Calculated properties

HfTl2Cl2Br4 (C2/m)
functional: MS2
remark: doubtful: it includes the strain energy of another functional's geometry
ΔHf: -1.37 eV/atom

CuRu (P4mm)
functional: HSE06
ΔHf: 0.29 eV/atom

Pb3S2BrCl (Cm)
functional: LDA
ΔHf: -0.84 eV/atom

Mo2ZrHfN4 (P2/m)
functional: rMS-RPBEl
remark: doubtful: it includes the strain energy of another functional's geometry
ΔHf: -0.75 eV/atom

BiLi2Rb (Pmmn)
functional: r²SCAN
ΔHf: -0.61 eV/atom

InPt3 (Cmmm)
functional: BEEF-vdW
ΔHf: -0.28 eV/atom

V4GeSn3 (P-43m)
functional: PET-OMat-S (machine-learned potential)
remark: not the ground state
ΔHf: 1.14 eV/atom

Au2Sc2SeS3 (Cm)
functional: GGA-PBEsol
ΔHf: -1.05 eV/atom